compound, system, method, remark, result
Cu_Nb defect 0.7 Å beneath the Si-terminated (10-12) surface of NbSi2, -, rev-vdW-DF2, this method missed its lab check on pure metals, "substitution energy (Cu taken from solid Cu, Nb returned to solid Nb) 1.59 eV; segregation energy (from the like site 4.1 Å deep, negative if this site is favored) -1.73 eV"
Ge in place of one N atom 0.8 Å below the N-terminated ε-TaN(10-11) surface, Ge relaxes off the site, r2SCAN+rVV10 on rescaled rev-vdW-DF2 geometries, the same calculation in rev-vdW-DF2 missed its lab check on pure metals, "substitution energy (Ge taken from solid Ge, N returned to gaseous NH3 minus 3/2 H2) 1.58 eV; segregation energy (from the like site 4.8 Å deep, negative if this site is favored) -4.97 eV"
P_Pd in Pd(100) (site depth 1.9 Å), P relaxes off the site, r2SCAN+rVV10 on rescaled rev-vdW-DF2 geometries, the same calculation in rev-vdW-DF2 missed its lab check on pure metals, "substitution energy (P taken from gaseous PH3 minus 3/2 H2, Pd returned to solid Pd) -1.68 eV; segregation energy (from the like site 3.9 Å deep, negative if this site is favored) -0.47 eV"
one sulfur atom incorporated on the molybdenum sublattice of tetragonal MoSi2 at 5.0 Å below the silicon-terminated (112) face, S relaxes off the site, rev-vdW-DF2, this method missed its lab check on pure metals, "substitution energy (S taken from gaseous H2S minus H2, Mo returned to solid Mo) 4.45 eV"
"Ti_Si in Mo3Si(110) (Si termination, depth 3.2 Å)", -, BEEF-vdW on rescaled rev-vdW-DF2 geometries, the same calculation in rev-vdW-DF2 missed its lab check on pure metals, "substitution energy (Ti taken from solid Ti, Si returned to solid Si) 1.07 eV"
Al in place of one Rh atom 4.3 Å below the Al/Rh-terminated RhAl(110) surface, -, rev-vdW-DF2, "this method missed its lab check on pure metals; run without spin, though it may be magnetic", "substitution energy (Al taken from solid Al, Rh returned to solid Rh) 2.64 eV"
Zn in place of one Ta atom 3.3 Å below the Si-terminated TaSi2(10-12) surface, -, rev-vdW-DF2, this method missed its lab check on pure metals, "substitution energy (Zn taken from solid Zn, Ta returned to solid Ta) 3.12 eV; segregation energy (from the like site 4.2 Å deep, negative if this site is favored) -0.52 eV"
"Mo_Al in RuAl(100) (Al termination, depth 2.8 Å)", -, BEEF-vdW on rescaled rev-vdW-DF2 geometries, the same calculation in rev-vdW-DF2 missed its lab check on pure metals, "substitution energy (Mo taken from solid Mo, Al returned to solid Al) 0.92 eV; segregation energy (from the like site 5.8 Å deep, negative if this site is favored) 0.25 eV"
As in place of one Cu atom 1.8 Å below the Cu(100) surface, -, BEEF-vdW on rescaled rev-vdW-DF2 geometries, the same calculation in rev-vdW-DF2 missed its lab check on pure metals, "substitution energy (As taken from gaseous AsH3 minus 3/2 H2, Cu returned to solid Cu) -0.30 eV; segregation energy (from the like site 5.4 Å deep, negative if this site is favored) 0.22 eV"
MnP-type RhSi(011) slab in which one Rh atom 0.5 Å below the Si-terminated surface is replaced by Sn, "axes b < a < c, Sn relaxes off the site", BEEF-vdW on rescaled rev-vdW-DF2 geometries, the same calculation in rev-vdW-DF2 missed its lab check on pure metals, "substitution energy (Sn taken from solid α-Sn, Rh returned to solid Rh) 1.36 eV"
S in place of one Si atom in the top plane of the Si-terminated PtSi(011) surface, axes b < a < c, rev-vdW-DF2, "this method missed its lab check on pure metals; metastable, as the impurity lies lower away from the site", "substitution energy (S taken from gaseous H2S minus H2, Si returned to solid Si) 0.09 eV; segregation energy (from the like site 5.1 Å deep, negative if this site is favored) -1.67 eV"
Al_Mo in Mo(111) (site depth 0.7 Å), -, RPBE on rescaled rev-vdW-DF2 geometries, the same calculation in rev-vdW-DF2 missed its lab check on pure metals, "substitution energy (Al taken from solid Al, Mo returned to solid Mo) -0.70 eV; segregation energy (from the like site 5.2 Å deep, negative if this site is favored) -0.60 eV"
single Cl-for-Si substitution 3.8 Å under the mixed Co–Si termination of CoSi2(110), -, RPBE on rescaled rev-vdW-DF2 geometries, the same calculation in rev-vdW-DF2 missed its lab check on pure metals, "substitution energy (Cl taken from gaseous HCl minus ½ H2, Si returned to solid Si) 3.65 eV"
Zn substituting for one W atom in the first layer of the W(110) surface, -, BEEF-vdW on rescaled rev-vdW-DF2 geometries, the same calculation in rev-vdW-DF2 missed its lab check on pure metals, "substitution energy (Zn taken from solid Zn, W returned to solid W) -0.22 eV; segregation energy (from the like site 4.4 Å deep, negative if this site is favored) -1.42 eV"
single B-for-Sc substitution 4.9 Å under the mixed Al–Sc termination of Al3Sc(111), B relaxes off the site, BEEF-vdW on rescaled rev-vdW-DF2 geometries, the same calculation in rev-vdW-DF2 missed its lab check on pure metals, "substitution energy (B taken from gaseous BH3 minus 3/2 H2, Sc returned to solid Sc) 3.00 eV"
Ga_Pt in Pt(111) (site depth 2.3 Å), -, r2SCAN+rVV10 on rescaled rev-vdW-DF2 geometries, the same calculation in rev-vdW-DF2 missed its lab check on pure metals, "substitution energy (Ga taken from gaseous GaH3 minus 3/2 H2, Pt returned to solid Pt) -3.57 eV; segregation energy (from the like site 4.6 Å deep, negative if this site is favored) -0.11 eV"
substitutional Mo on the Cu site in amorphous Cu50Ta50, mean over sites, PBEsol on r2SCAN geometries, not checked against measurements; a learned potential made the glass; only 2 sites gave a value, substitution energy (against bulk Mo and bulk Cu) 0.41 eV
P in place of one Si atom 0.3 Å below the Si-terminated C49-TiSi2(021) surface, axes a < c < b, BEEF-vdW on rescaled rev-vdW-DF2 geometries, the same calculation in rev-vdW-DF2 missed its lab check on pure metals; the real surface would probably be partly covered by its own adatoms, "substitution energy (P taken from gaseous PH3 minus 3/2 H2, Si returned to solid Si) -1.11 eV; segregation energy (from the like site 5.1 Å deep, negative if this site is favored) -0.89 eV"
single Al-for-Ti substitution 0.4 Å under the mixed Si–Ti termination of TiSi(210), axes b < c < a, RPBE on rescaled rev-vdW-DF2 geometries, the same calculation in rev-vdW-DF2 missed its lab check on pure metals, "substitution energy (Al taken from solid Al, Ti returned to solid Ti) 1.18 eV; segregation energy (from the like site 5.1 Å deep, negative if this site is favored) -1.46 eV"
"S_Al in Al3Ta(110) (Al termination, depth 4.0 Å)", -, BEEF-vdW on rescaled rev-vdW-DF2 geometries, the same calculation in rev-vdW-DF2 missed its lab check on pure metals, "substitution energy (S taken from gaseous H2S minus H2, Al returned to solid Al) 1.62 eV"
Ti_Ir in Ir(111) (site depth 4.4 Å), -, r2SCAN+rVV10 on rescaled rev-vdW-DF2 geometries, the same calculation in rev-vdW-DF2 missed its lab check on pure metals, "substitution energy (Ti taken from solid Ti, Ir returned to solid Ir) -2.91 eV"
Zr in place of one Al atom 4.4 Å below the Al/Ir-terminated IrAl(110) surface, -, BEEF-vdW on rescaled rev-vdW-DF2 geometries, the same calculation in rev-vdW-DF2 missed its lab check on pure metals, "substitution energy (Zr taken from solid Zr, Al returned to solid Al) 0.70 eV"
Zn_Ti defect 1.3 Å beneath the Al-terminated (110) surface of Al3Ti, Zn relaxes off the site, RPBE on rescaled rev-vdW-DF2 geometries, the same calculation in rev-vdW-DF2 missed its lab check on pure metals, "substitution energy (Zn taken from solid Zn, Ti returned to solid Ti) 1.58 eV; segregation energy (from the like site 4.0 Å deep, negative if this site is favored) -0.09 eV"
single Cl-for-Co substitution 2.1 Å under the mixed Al–Co termination of CoAl(110), Cl relaxes off the site, BEEF-vdW on rescaled rev-vdW-DF2 geometries, the same calculation in rev-vdW-DF2 missed its lab check on pure metals, "substitution energy (Cl taken from gaseous HCl minus ½ H2, Co returned to ferromagnetic solid Co) 3.97 eV; segregation energy (from the like site 4.1 Å deep, negative if this site is favored) -1.23 eV"